First-principles data

PET-OMat-S (machine-learned potential) gives orthorhombic PtNiGeSi (Pmn2₁, #31) an isotropic shear modulus μ (Hill approximation) of 51.47 GPa and a modulus of elasticity (Hill average) of 138.2 GPa. Stillinger-Weber (force field) gives trigonal Zn₄Hg₄S₄TeSe₃ (P3m1, #156) an isotropic shear modulus μ (Hill approximation) of 27.80 GPa, a modulus of elasticity (Hill average) of 73.61 GPa, an elastic constant C11 of 110.2 GPa, an elastic constant C12 of 52.59 GPa, an elastic constant C13 of 47.13 GPa and an elastic constant C33 of 112.5 GPa. PET-OMat-S (machine-learned potential) predicts that orthorhombic Ti₂NbN₃ (Immm, #71) has an isotropic shear modulus μ (Hill approximation) of 139.3 GPa, a modulus of elasticity (Hill average) of 358.5 GPa, a Poisson's ratio (Hill) of 0.286, a longitudinal acoustic velocity (polycrystalline average) of 8.585 km/s, a S-wave velocity of the polycrystalline material of 4.697 km/s and a θ_D from elastic constants of 721.2 K. PET-OMAD-S (machine-learned potential) predicts that V3TaNb2C6 (P-6) has an isotropic shear modulus μ (Hill approximation) of 108.2 GPa, a modulus of elasticity (Hill average) of 284.4 GPa, an elastic constant C11 of 377.0 GPa, an elastic constant C12 of 210.6 GPa, an elastic constant C13 of 143.2 GPa and an elastic constant C33 of 566.2 GPa. MACE-MPA-0 (machine-learned potential) gives rhombohedral TiSiC₂ (R3m, #160) an isotropic shear modulus μ (Hill approximation) of 59.41 GPa, a modulus of elasticity (Hill average) of 158.4 GPa, an elastic constant C11 of 285.9 GPa, an elastic constant C12 of 155.3 GPa, an elastic constant C13 of 85.40 GPa and an elastic constant C33 of 230.1 GPa. PET-OMAD-S (machine-learned potential) gives HfTiN2 (P4/nmm) an isotropic shear modulus μ (Hill approximation) of 148.8 GPa, a modulus of elasticity (Hill average) of 371.9 GPa, an elastic constant C11 of 468.0 GPa, an elastic constant C12 of 213.9 GPa, an elastic constant C13 of 92.18 GPa and an elastic constant C33 of 500.5 GPa. LDA gives antiperovskite Ca₃SnO (Pm3̄m, #221) (remark: doubtful) an isotropic shear modulus μ (Hill approximation) of 53.85 GPa, a modulus of elasticity (Hill average) of 127.0 GPa, an elastic constant C11 of 129.3 GPa, an elastic constant C12 of 34.44 GPa, an elastic constant C44 of 58.62 GPa and a Poisson's ratio (Hill) of 0.179. PET-OMAD-S+D3(BJ) (machine-learned potential) predicts that triclinic HfZrBr₇Cl (P1, #1) has an isotropic shear modulus μ (Hill approximation) of 8.55 GPa, a modulus of elasticity (Hill average) of 21.48 GPa, a maximum zone-centre vibrational frequency of the computational cell of 290.0 cm⁻¹ and an E_mix (ref. HfZrCl₈ and HfZrBr₈, both P2) of 0.670 meV per atom. PET-OMat-S (machine-learned potential) gives orthorhombic Mn₃Co₃Ge₂ (Amm2, #38) an isotropic shear modulus μ (Hill approximation) of 53.75 GPa, a modulus of elasticity (Hill average) of 141.1 GPa and a Poisson's ratio (Hill) of 0.312. PET-OMAD-S (machine-learned potential) predicts that CdAl5 (P2/m) has an isotropic shear modulus μ (Hill approximation) of 25.47 GPa and a modulus of elasticity (Hill average) of 68.62 GPa. PBE predicts that NaCl-type CdS has an isotropic shear modulus μ (Hill approximation) of 33.42 GPa, a modulus of elasticity (Hill average) of 86.82 GPa, an elastic constant C11 of 118.0 GPa, an elastic constant C12 of 48.87 GPa, an elastic constant C44 of 32.70 GPa and a Poisson's ratio (Hill) of 0.299. In the lab, CdS (P63mc) shows a shear modulus of 15 GPa and a Young's modulus of 41 GPa (polycrystal, 298 K). In the lab, CdS (hexagonal, P63mc) shows a Poisson's ratio of 0.38 (293 K, polycrystal average from single-crystal data). PET-OMat-S (machine-learned potential) gives orthorhombic Ta₂NbGe₄Si₂ (C222, #21) an isotropic shear modulus μ (Hill approximation) of 104.5 GPa and a modulus of elasticity (Hill average) of 257.4 GPa. PET-MAD-S 1.6 (machine-learned potential) predicts that orthorhombic PtAuSn₈ (C222, #21) has an isotropic shear modulus μ (Hill approximation) of 22.03 GPa, a modulus of elasticity (Hill average) of 58.19 GPa, a Poisson's ratio (Hill) of 0.321, a longitudinal acoustic velocity (polycrystalline average) of 3.049 km/s, a S-wave velocity of the polycrystalline material of 1.567 km/s and a θ_D from elastic constants of 179.1 K. MACE-MPA-0 (machine-learned potential) predicts that rhombohedral EuPbS₂ (R3̄m, #166) has an isotropic shear modulus μ (Hill approximation) of 25.21 GPa, a modulus of elasticity (Hill average) of 65.10 GPa, an elastic constant C11 of 85.57 GPa, an elastic constant C12 of 32.41 GPa, an elastic constant C13 of 38.21 GPa and an elastic constant C33 of 78.63 GPa. SevenNet-0 (machine-learned potential) gives Hf2TiCN2 (P3m1) an isotropic shear modulus μ (Hill approximation) of 117.3 GPa, a modulus of elasticity (Hill average) of 304.2 GPa, an elastic constant C11 of 396.2 GPa, an elastic constant C12 of 168.2 GPa, an elastic constant C13 of 182.6 GPa and an elastic constant C33 of 377.9 GPa. PBE gives orthorhombic Sc₅InN₆ (Cmmm, #65) an isotropic shear modulus μ (Hill approximation) of 136.9 GPa and a modulus of elasticity (Hill average) of 331.7 GPa.